Simulation summary

Nb4AuZnC2 [P-6m2], neutral Zn-on-Au antisite, 32-atom cell, from the pure elements by PET-MAD-S 1.6 (machine-learned potential) → ΔEf 0.1 eV
triclinic Au11 Cu1 Sr1 [P-1], Cu_Au⁰ (next to 8 Au and 2 Cu), 26-atom supercell, referenced to the pure elements by PBEsol → ΔEf 0.0 eV
tetragonal Al1 La2 Pd3 Zn4 [P-4m2], La_Pd⁰ (8-fold site), 30-atom supercell, referenced to the pure elements by r2SCAN → ΔEf 2.2 eV
tetragonal La5 Zn3 [P4/mmm], Hᵢ⁰, 32-site supercell, μ_Zn at the Zn-rich limit by r2SCAN+SOC (remark: doubtful: it includes the strain energy of another functional's geometry) → ΔEf -1.0 eV
tetragonal Rh2 Sn2 Sr1 [P4/nmm], Rh_Sn⁰ (4-fold site), 30-atom supercell, referenced to the pure elements by PBEsol → ΔEf 1.5 eV
triclinic Ga2 S1 Se3 Zn1 [P1], Gaᵢ⁰, 35-atom supercell, referenced to the pure elements by HSE06 (remark: doubtful: it includes the strain energy of another functional's geometry) → ΔEf 2.9 eV
trigonal C4 Si2 Ta3 Ti3 [P-3m1], v_Si⁰, 48-atom supercell, referenced to the pure elements by r2SCAN → ΔEf 1.8 eV
Mg3Ga2GeO8 [Cm], neutral Ga vacancy (site 1 of 2), 28-atom cell, from the pure elements by SevenNet-0 (machine-learned potential) → ΔEf 8.2 eV
IrPt2S6 [C2/m], neutral S vacancy (next to 3 Pt), 27-atom cell, from the pure elements by r2SCAN+D3(BJ)-ATM → ΔEf 1.8 eV
CrRh6Sn [P4/mmm], neutral C interstitial, 32-atom cell, from the pure elements by MACE-MPA-0 (machine-learned potential) → ΔEf 0.5 eV
Ca2MnSnSe4 [P2/m], neutral Se vacancy (next to 3 Ca, 2 Mn and 1 Sn), 32-atom cell, from the pure elements by r2SCAN+rVV10 (remark: doubtful: it includes the strain energy of another functional's geometry) → ΔEf 4.0 eV
tetragonal Al1 Pt6 Zr1 [P4/mmm], v_Pt⁰ (next to 4 Al and 8 Pt), 32-atom supercell, referenced to the pure elements by PET-MAD-S 1.6 (machine-learned potential) → ΔEf 1.5 eV
orthorhombic Ir1 Rh3 [Pmmm], Rh_Ir⁰, 32-site supercell, μ_Ir at the Ir-rich limit by PET-MAD-S 1.6 (machine-learned potential) → ΔEf 0.0 eV
trigonal Al3 Co2 Cu4 Pt1 [P3m1], v_Co⁰ (11-fold site), 30-atom supercell, referenced to the pure elements by r2SCAN → ΔEf -0.1 eV
rhombohedral Al1 Cu2 Sc4 Zn1 [R-3m], v_Zn⁰, 32-atom supercell, referenced to the pure elements by r2SCAN → ΔEf 1.4 eV
monoclinic Ga2 In3 P2 Sb3 [Cm], v_Ga⁰ (next to 4 Sb), 30-atom supercell, referenced to the pure elements by PET-OMat-S (machine-learned potential) → ΔEf 1.7 eV